Simulation summary

## the reaction SiH4* + Cl* → SiH3* + HCl* on Si-terminated IrSi(011) (axes b < a < c)
rev-vdW-DF2 results
remark: not checked against measurements
reaction energy with each species adsorbed separately: -0.16 eV

## Ta3Ga2 [P4/mbm, No. 127], r2SCAN structure
r²SCAN+SOC + Boltzmann transport with a constant mean free path results
remark: not checked against measurements
transverse orbital magnetoresistance Δρ/ρ at Bλ = 100 T nm (averaged over three axes): 1.0 %
transverse orbital magnetoresistance Δρ/ρ at Bλ = 1000 T nm (averaged over three axes): 36 %
orbital Δρ/ρ (B ∥ I, three-axis average, Bℓ = 100 T nm): 0.24 %
orbital Δρ/ρ (B ∥ I, three-axis average, Bℓ = 1000 T nm): 5.4 %

## Al3Sc [Pm-3m, No. 221], Ge_Al at the (111) SISF, with a shift of 1/3[-1-12]
PBEsol on r²SCAN geometries results
remark: not checked against measurements
E_seg at the site nearest the fault plane, negative for binding: -0.047 eV

## a-Si3N4 with 4.3 NH2/nm² and 4.3 NH/nm², tris(dimethylamino)(methyl)silane adsorbed, 1.16 nm² cell
transition-state theory on r²SCAN+rVV10 results
remark: not checked against measurements; one patch of a glass that a learned potential made; the slab has a lower form
activation energy of non-dissociative desorption at 250 °C (Arrhenius): 0.69 eV
log10 of the pre-exponential factor for molecular desorption in s⁻¹ at 250 °C: 18.4
log10[k_des,mol (s⁻¹)] at 150 °C: 10.1
log10[k_des,mol (s⁻¹)] at 250 °C: 11.7
log10[k_des,mol (s⁻¹)] at 350 °C: 12.8